Calculated properties

Ba2AgCu3As4 (P-4m2, tetragonal), neutral As-on-Cu antisite (5-fold site), 30-atom cell, from the pure elements | DFT-r2SCAN | E_f 0.90 eV
La3Y2Sn3 (P63/mcm, hexagonal), neutral vacancy on the Sn sublattice, 32-atom cell | HISS | electronic DOS in a window of about ±0.4 eV centered on the Fermi energy 0.717 states/eV per atom
WAgCu (I4mm), (110) surface, 13.5 Å film | DFT-PBEsol | WF 4.55 eV
SrMg2Au(110) (Cmcm, orthorhombic), 4.1 Å film | BEEF-vdW | electronic DOS in a window of about ±0.2 eV centered on the Fermi energy 0.580 states/eV per atom
Ba4AsBr5(100) (Immm, orthorhombic), 9.7 Å film | DFT-r2SCAN | average nearest-neighbour interatomic distance 3.163 Å | slab thickness between the outermost nuclei 7.751 Å | minimum distance between any two atoms 3.029 Å
NbRu3Co2Al4 (P4mm, tetragonal) | DFT-r2SCAN | bulk modulus B_0 207 GPa
TlCdCl3 (Imma) | DFT-r2SCAN | unit-cell parameter a 7.262 Å | cell parameter along the b axis 10.16 Å | c 7.408 Å
LaAsTe (Pnma, orthorhombic) | vdW-DF3-opt2 (remark: doubtful: it includes the strain energy of another functional's geometry) | formation energy per atom -1.34 eV per atom